Simulation summary

Formula  Space group  Case  Functional  Remark  Result
monoclinic N4 Nb1 Ti2 V1  C2/m, No. 12  under biaxial strain of +0.8% in the (100) plane  MACE-MPA-0 (machine-learned potential)  -  E$_{strain}$ 1.321 meV per atom; mean in-plane stress (negative in compression) 2.727 GPa
tetragonal BST 50/50  P4/mmm, No. 123  uniaxial [100] strain of -2.4%  DFT (PBEsol)  -  E$_{strain}$ 6.660 meV per atom; stress along the uniaxial loading direction (positive for tension) -7.391 GPa
rhombohedral Ge7 Si3  R3m, No. 160  uniaxial [0001] strain of +4.5%  DFT (PBE)  -  E$_{strain}$ 19.25 meV per atom; stress along the uniaxial loading direction (positive for tension) 5.689 GPa
monoclinic Cd3 Mg1 O7 Zn3  Cm, No. 8  uniaxial [001] strain of +1.6%  MACE-MPA-0 (machine-learned potential)  -  E$_{strain}$ 1.426 meV per atom; stress along the uniaxial loading direction (positive for tension) 2.047 GPa
CoNiSi4  P4/mmm  +2% biaxial strain in the (001) plane  MACE-MPA-0 (machine-learned potential)  -  E$_{strain}$ 6.089 meV per atom; mean in-plane stress (negative in compression) 3.692 GPa
monoclinic Hf1 O8 Ti1 Zr2  Cm, No. 8  under biaxial strain of -0.75% in the (010) plane  r2SCAN meta-GGA  -  E$_{strain}$ 1.828 meV per atom; mean in-plane stress (negative in compression) -2.672 GPa
orthorhombic Ba3 O9 Sn1 Ti2  Pmm2, No. 25  uniaxial [010] strain of +3%  DFT (PBEsol)  -  E$_{strain}$ 7.884 meV per atom; stress along the uniaxial loading direction (positive for tension) 6.382 GPa
cubic caesium lead fluoride  Pm$\bar{3}$m, No. 221  under biaxial strain of -1.5% in the (001) plane  PET-OMAD-S (machine-learned potential)  -  E$_{strain}$ 3.370 meV per atom; mean in-plane stress (negative in compression) -1.671 GPa
trigonal S4 Se2 Ti2 V1  P3m1, No. 156  (0001) plane strained biaxially by -3%, remaining dimensions unchanged  PBE+D3(BJ)  doubtful  E$_{strain}$ 15.06 meV per atom
rhombohedral Cu1 In1 O3  R3m, No. 160  uniaxial [0001] strain of -2.4%  SevenNet-l3i5 (machine-learned potential)  -  E$_{strain}$ 3.497 meV per atom; stress along the uniaxial loading direction (positive for tension) -3.970 GPa
orthorhombic B2 Fe1 Ni1  Pmn2$_1$, No. 31  under biaxial strain of +1% in the (001) plane  DFT-LDA  -  E$_{strain}$ 2.512 meV per atom; mean in-plane stress (negative in compression) 5.224 GPa
monoclinic Pb1 S2 Sn1  Cm, No. 8  under biaxial strain of -1.5% in the (010) plane  PET-MAD-S 1.6 (machine-learned potential)  -  E$_{strain}$ 2.808 meV per atom; mean in-plane stress (negative in compression) -1.228 GPa
hcp technetium  -  uniaxial [1$\bar{1}$00] strain of +2.4%  r2SCAN meta-GGA  doubtful  E$_{strain}$ 8.129 meV per atom
HfSeTe  -  sheet, +1.2% biaxial strain in its plane  DFT (PBE)  -  E$_{strain}$ 1.917 meV per atom; average in-plane stress σ$_{2D}$ (+ tensile, − compressive) 0.419 N/m
tetragonal Al1 Co1 La2 O6  P4/mmm, No. 123  under biaxial strain of +1% in the (100) plane  DFT (PBE)  -  E$_{strain}$ 2.541 meV per atom; mean in-plane stress (negative in compression) 3.796 GPa
orthorhombic Nb1 O4 V1  Cmmm, No. 65  under biaxial strain of -1% in the (010) plane  SevenNet-l3i5 (machine-learned potential)  -  E$_{strain}$ 4.041 meV per atom; mean in-plane stress (negative in compression) -5.665 GPa
monoclinic Al2 As3 Ga1 In1 P1  Pm, No. 6  under biaxial strain of +1.5% in the (001) plane  DFT (PBE)  -  E$_{strain}$ 4.493 meV per atom; mean in-plane stress (negative in compression) 1.942 GPa
arsenic(III) telluride  -  2D sheet, uniaxial strain of +1.5% parallel to the shortest primitive vector, no Poisson relaxation  PET-MAD-S 1.6+D3(BJ) (machine-learned potential)  -  E$_{strain}$ 1.001 meV per atom; uniaxial membrane stress (negative in compression) 0.514 N/m
wurtzite indium monoarsenide  P6$_3$mc, No. 186  under biaxial strain of +0.5% in the (0001) plane  r2SCAN meta-GGA  -  E$_{strain}$ 0.500 meV per atom; mean in-plane stress (negative in compression) 0.623 GPa
cubic barium titanium oxide  Pm$\bar{3}$m, No. 221  under uniaxial strain of +2% in the [001] direction, other dimensions fixed  rigid-ion Morse (force field)  -  E$_{strain}$ 3.409 meV per atom; stress along the uniaxial loading direction (positive for tension) 4.124 GPa
PdNi3  Cmmm  -2.4% biaxial strain in the (100) plane  MACE-MPA-0 (machine-learned potential)  -  E$_{strain}$ 16.18 meV per atom; mean in-plane stress (negative in compression) -8.990 GPa
monoclinic Nb1 O5 Ta1  Pm, No. 6  under biaxial strain of +2.4% in the (001) plane  PET-OMAD-S (machine-learned potential)  -  E$_{strain}$ 21.23 meV per atom; mean in-plane stress (negative in compression) 10.01 GPa
Mo4S4Se3Te  P3m1  +1.5% biaxial strain in the (0001) plane  GFN1-xTB (tight binding)  doubtful: it relaxed to a cell whose proportions differ from the given one's by over 8%  E$_{strain}$ 4.168 meV per atom; mean in-plane stress (negative in compression) 2.277 GPa
antiperovskite Ca$_3$SnO  -  under uniaxial strain of +2.25% in the [001] direction, other dimensions fixed  DFT (PBE)  -  E$_{strain}$ 3.240 meV per atom; stress along the uniaxial loading direction (positive for tension) 2.171 GPa
monoclinic Al2 Ga1 In1 O6  Cm, No. 8  under biaxial strain of -3% in the (010) plane  DFT (PBEsol)  -  E$_{strain}$ 19.91 meV per atom; mean in-plane stress (negative in compression) -9.857 GPa
orthorhombic disilicon dinitride oxide  Cmc2$_1$, No. 36  (001) plane strained biaxially by -4.5%, remaining dimensions unchanged  DFT (PBEsol)  -  E$_{strain}$ 43.43 meV per atom; mean in-plane stress (negative in compression) -12.27 GPa
alpha-nickel sulphide  -  [11$\bar{2}$0], [1$\bar{1}$00] shear strain component = +1.2%  CHGNet 0.3.0 (machine-learned potential)  -  E$_{strain}$ -0.275 meV per atom; shear component of the stress tensor -0.331 GPa
trigonal Mo1 S1 Se1 Te2 W1  P3m1, No. 156  under biaxial strain of +1% in the (0001) plane  r2SCAN meta-GGA  doubtful: it includes the strain energy of another functional's geometry  E$_{strain}$ -0.695 meV per atom
hexagonal Cr1 Mo2 N4 Ta1  P$\bar{6}$m2, No. 187  uniaxial [11$\bar{2}$0] strain of -1.5%  PET-OMat-S (machine-learned potential)  -  E$_{strain}$ 3.373 meV per atom; stress along the uniaxial loading direction (positive for tension) -7.401 GPa
GeIn3SbSe7  P3m1  -1.5% biaxial strain in the (0001) plane  rVV10  -  E$_{strain}$ 3.709 meV per atom; mean in-plane stress (negative in compression) -1.487 GPa
monoclinic As1 In2 P1  Pm, No. 6  under biaxial strain of +0.5% in the (001) plane  SevenNet-l3i5 (machine-learned potential)  -  E$_{strain}$ 0.461 meV per atom; mean in-plane stress (negative in compression) 0.521 GPa
tetragonal Fe2 Ni3 Pt3  P4mm, No. 99  uniaxial [001] strain of -2%  MACE-MPA-0 (machine-learned potential)  -  E$_{strain}$ 2.889 meV per atom; stress along the uniaxial loading direction (positive for tension) -3.389 GPa